Simulation summary

| Compound | Space group | Case | Functional | Remark | Result |
|---|---|---|---|---|---|
| In4GeS4 | Pa-3 | - | r²SCAN | - | per-axis rms displacement of In atoms from equilibrium at 0 K 0.042 Å; per-axis rms displacement of Ge atoms from equilibrium at 0 K 0.043 Å; per-axis rms displacement of S atoms from equilibrium at 0 K 0.053 Å |
| perovskite strontium hafnium sulfide | - | - | r²SCAN | without LO-TO splitting | ω_max(Γ) 365 cm-1 |
| CoAuS2 | P63/mmc | - | r²SCAN | - | per-axis rms displacement of Co atoms from equilibrium at 0 K 0.035 Å; per-axis rms displacement of Au atoms from equilibrium at 0 K 0.038 Å; per-axis rms displacement of S atoms from equilibrium at 0 K 0.043 Å |
| SrPdPt2O6 | Cmmm | - | r²SCAN | - | Sr-projected mean phonon frequency 158 cm-1; Pd-projected mean phonon frequency 196 cm-1; Pt-projected mean phonon frequency 193 cm-1; O-projected mean phonon frequency 495 cm-1 |
| Zn2Sn2AsP3 | C2 | - | r2SCAN+SOC | The undoped crystal's own electrons and holes change the coefficient by 10 μV/K or more up to 10¹⁸ per cm³ at 900 K, and the second set's often at heavier doping and lower temperature too. Those values hang on the gap, and on giving electrons and holes the same relaxation time. r2SCAN usually makes a gap too narrow. HSE06 gives these bands a gap of 1.37 eV | undoped Seebeck coefficient at 600 K in the density-of-states scattering model -797 μV/K; undoped Seebeck coefficient at 900 K in the density-of-states scattering model -528 μV/K |
| SrGe6N8 | Imm2 | - | r²SCAN | - | Kurtz–Perry effective second-harmonic generation coefficient d_KP 3.70 pm/V; max. d_SHG (all polarizations parallel) 8.38 pm/V; Miller's delta 0.057 pm/V |
| Gd2SiO5 | C2/c | - | r²SCAN | - | Gd-projected mean phonon frequency 137 cm-1; Si-projected mean phonon frequency 591 cm-1; O-projected mean phonon frequency 452 cm-1 |
| In2Ti5N3 | R-3m | - | r²SCAN | - | enthalpy of formation -1.35 eV per atom |
| Ag2In2GeSe6 | Cc | n-type conduction | r2SCAN+SOC | The undoped crystal's own electrons and holes change the coefficient by 10 μV/K or more up to 10¹⁸ per cm³ at 900 K, and the second set's often at heavier doping and lower temperature too. Those values hang on the gap, and on giving electrons and holes the same relaxation time. r2SCAN usually makes a gap too narrow. HSE06 gives these bands a gap of 1.34 eV | absolute Seebeck coefficient S(T = 900 K) at doping level N = 1e+18 cm⁻³ -409 μV/K; absolute Seebeck coefficient S(T = 900 K) at doping level N = 1e+19 cm⁻³ -247 μV/K; absolute Seebeck coefficient S(T = 900 K) at doping level N = 1e+20 cm⁻³ -104 μV/K |
| gallium trifluoride (GaF3) | Cmcm | - | r²SCAN | - | Ga-projected mean phonon frequency 263 cm-1; F-projected mean phonon frequency 330 cm-1 |
| Cu3VTeS3 | R3m | - | r²SCAN | - | rms thermal displacement of Cu atoms parallel to c at 298 K 0.109 Å; root mean square atomic displacement (Cu, ⊥ c, 298 K) 0.112 Å; rms thermal displacement of V atoms parallel to c at 298 K 0.078 Å; root mean square atomic displacement (V, ⊥ c, 298 K) 0.079 Å; rms thermal displacement of Te atoms parallel to c at 298 K 0.086 Å; root mean square atomic displacement (Te, ⊥ c, 298 K) 0.101 Å |
| Ba4MgSi2N6 | Fddd | at 300 K | r²SCAN | - | median speed of the phonons responsible for heat conduction along the easiest heat-flow direction 3.2 km/s; median phonon scattering time for heat-carrying modes in the direction of best heat conduction 1.0 ps |
| CdBeTe2 | I-42d | - | r2SCAN and r2SCAN+rVV10 | signs depend on the cell's orientation | Pockels coefficient r63 -3.11 pm/V; Pockels coefficient r41 -2.51 pm/V |
| BaFeSi4O10 | P21212 | - | r2SCAN+U | - | nearest-neighbour Si–O distance 1.58 Å; nearest-neighbour Fe–O distance 1.95 Å; nearest-neighbour Ba–O distance 2.74 Å |
| Cs3Re3S4I4 | Fm-3m | T/K = 300 | r2SCAN+rVV10 | - | phonon thermal conductivity 0.26 W m⁻¹ K⁻¹; isotopically pure lattice thermal conductivity 0.26 W m⁻¹ K⁻¹; lattice thermal conductivity of a polycrystal with 100 nm grains 0.23 W m⁻¹ K⁻¹; lattice thermal diffusivity 0.23 mm²/s; isochoric volumetric heat capacity 1.10 MJ/(m³ K); heat-capacity-weighted phonon–phonon linewidth in per cent of frequency 3.6 |
| SnBrCl | Pnma | - | r2SCAN+rVV10 | - | Sn-projected mean phonon frequency 79 cm-1; Br-projected mean phonon frequency 89 cm-1; Cl-projected mean phonon frequency 152 cm-1 |